{"formula": "KLa₂NbO₆", "sg": "C2/m", "xc": "DFT-HSE06", "atomic volume [Å³/atom]": 15.8}